With r²SCAN+rVV10, we obtain for Cu₂MnAlTe₄ (space group I-42m, No. 121) a mean Bader effective charge QB of Cu of 0.24 e, a mean Bader effective charge QB of Mn of 0.93 e, a mean Bader effective charge QB of Al of 1.96 e and a mean Bader effective charge QB of Te of -0.84 e.
With r2SCAN, we obtain for ordered Mg₁.₅Zn₄.₅Al (space group Immm, No. 71) a CIELAB lightness L* of 90, a CIE a* of -2, a CIELAB b* (+ yellow, − blue) of -2 and a CIELAB chroma of 3.
Calculations on MgAgP (space group F-43m) with r²SCAN+SOC yield a ΔSO of 0.057 eV, an energy separation of the spin-split valence bands of 0.00 meV and a spin splitting of the conduction band of 0.00 meV.
Calculations on PdCrPaO6 (space group P-31c) with r2SCAN yield an electric field gradient (EFG) Vzz at chromium nuclei of -0.42 ×10²¹ V/m², a Cr quadrupolar asymmetry parameter ηQ of 0.75, a modulus of the chromium nuclear quadrupole coupling e²Qq/h of 1.52 MHz, a highest NQR transition frequency for Cr of 0.831 MHz, an electric field gradient (EFG) Vzz at oxygen nuclei of 12.6 ×10²¹ V/m² and an O quadrupolar asymmetry parameter ηQ of 0.56.